Computed values

Calculations on PdCuSn2 [P-3m1, trigonal] with GGA-PBEsol yield a formation energy of -0.32 eV per atom.